First-principles data

We ran DFT (r2SCAN) on monoclinic NaH3Se2O6 in P2_1/c and found that its average QTAIM atomic volume of Na is 8.5 Å^3, its average QTAIM atomic volume of H is 1.3 Å^3, its average QTAIM atomic volume of Se is 15.3 Å^3 and its average QTAIM atomic volume of O is 16.7 Å^3.
When triclinic W2TiMnLi4O12 in P1 is calculated with r²SCAN+U, the volume per atom is 9.7 Å^3/atom.
We ran DFT (r2SCAN) on NaSrTlSn in F-43m and found that its DOS at E_F with SOC is 0.007 per eV per atom.
We ran DFT (r2SCAN) on hexagonal titanium tantalum boride TiTa2B6 in P6/mmm and found that its average QTAIM atomic volume of Ti is 8.3 Å^3, its average QTAIM atomic volume of Ta is 11.3 Å^3 and its average QTAIM atomic volume of B is 8.2 Å^3.
We ran DFT (r2SCAN) on MgPdCuAu in F-43m and found that its R at λ = 450 nm is 49 %, its R at λ = 550 nm is 63 %, its R at λ = 633 nm is 70 % and its R at λ = 650 nm is 71 %.
We ran DFT (r2SCAN) on Y2Pd4ZnSn3 in P-4m2 and found that its formation energy from the elements is -0.73 eV atom⁻¹.
When orthorhombic CaAuZn5 intermetallic in Pnma is calculated with DFT (r2SCAN), the DOS at E_F with SOC is 0.16 per eV per atom.
When monoclinic C12H14Cl2N2O2 in C2/c is calculated with r²SCAN+rVV10 shifted to the HSE06 gap, the index of refraction at 589 nm along a principal axis tilted 29° from a is 1.61, the refractive index n_b at 589 nm is 1.70 and the n(589 nm) at 47° from c is 1.90.
We ran DFT (r2SCAN) on Ba2MgGa4Ge3 in P-4m2 and found that its L* value is 80, its a* value is 1, its colour coordinate b* is -2 and its CIELAB chroma C* is 2.
We ran DFT (r2SCAN) on Sc4CPSe2 in P2/m and found that its ε_1 at 633 nm is 13 and its imaginary dielectric function ε_2(633 nm) is 7.3.
When hexagonal zirconium gold indium carbide Zr4AuInC2 in P-6m2 is calculated with DFT (r2SCAN), the volume per atom is 17.7 Å^3/atom.
When monoclinic gallium rhodium oxide GaRh3O6 in P2/m is calculated with DFT (r2SCAN), the 2p-projected electron count per O site in the occupied bands is 4.8 and the occupied O 2p band centre relative to E_F is -5.07 eV.